an optimally tuned hybrid (PBE-based) gives pyrochlore Y2Ti2O7 (Fd-3m, No. 227) an optimally tuned short-range exact-exchange fraction of 23.2 % and a ⟨r²⟩ − ⟨r⟩² of the Wannier function used for tuning of 1.18 Å².